Simulation summary

InAs, H on the As site (H_{As})
functional: r²SCAN+rVV10
Bader charge of the H atom (defect charge +2): -0.43 e
Bader charge of the H atom (defect charge 0): -0.42 e

rhombohedral YOF, H interstitial (H_{i})
functional: r2SCAN meta-GGA
Bader charge of the H atom (defect charge +1): 0.54 e
Bader charge of the H atom (defect charge -1): -0.64 e

a vacancy of Mo beside an adatom of H in free-standing monolayer 2H-MoTe2
functional: HSE06 hybrid DFT
remark: the same atoms are lower as another defect; such sites, shapes and spins missed their lab check
Bader charge of the H atom (charge -1): -0.25 e
distance from the H atom to its nearest neighbour, Te (charge -2): 1.70 Å
height of the H atom above the sheet's outer atomic plane (charge -2): 1.31 Å
Bader charge of the H atom (charge -2): -0.27 e

interstitial H in a stack of amorphous SiO2 between TiN(001) electrodes with 1.7 more O per nm², 3.2 Å inside the electrode from interface 1, 8.6×10¹³ per cm²
functional: LAK
remark: one site in one model
Bader charge of the H atom: -0.43 e

H_i in an m-HfO2(001) stack with Ti3AlC(001) electrodes on both sides, interface 1, 4.1 Å on the electrode side, density per area 7.5×10¹³ cm⁻²
functional: DFT (PBEsol)
remark: one site in one model
Bader charge of the H atom: -0.85 e

c-BN, H interstitial (H_{i})
functional: r2SCAN meta-GGA
Bader charge of the H atom (defect charge +1): 0.30 e
Bader charge of the H atom (defect charge 0): 0.20 e
Bader charge of the H atom (defect charge -1): -0.61 e

rhombohedral LaAlO3 [R-3c], H interstitial (H_{i})
functional: r2SCAN meta-GGA
Bader charge of the H atom (defect charge +1): 0.55 e
Bader charge of the H atom (defect charge -1): -0.43 e

zircon-type HfSiO4, H on the O site (H_{O})
functional: r2SCAN meta-GGA
remark: this charge state isn't settled
Bader charge of the H atom (defect charge -2): -0.58 e
Bader charge of the H atom (defect charge -3): -0.62 e

interstitial H in a metal/insulator/metal stack of amorphous SiO2 between Mo(110) electrodes, with 1.8 more O per nm², interface 1, 3.8 Å on the electrode side, density per area 8.9×10¹³ cm⁻²
functional: LAK
remark: one site in one model
Bader charge of the H atom: -0.63 e

WO3 [P21/c], interstitial H
functional: r2SCAN meta-GGA
Bader charge of the H atom (defect charge +1): 0.64 e

1T-HfS2 [P-3m1], H interstitial (H_{i})
functional: r²SCAN+rVV10
Bader charge of the H atom (defect charge +1): 0.13 e
Bader charge of the H atom (defect charge -1): -0.48 e

zinc-blende InP [F-43m], interstitial H
functional: r²SCAN+rVV10
Bader charge of the H atom (defect charge +1): -0.58 e
Bader charge of the H atom (defect charge -1): -0.55 e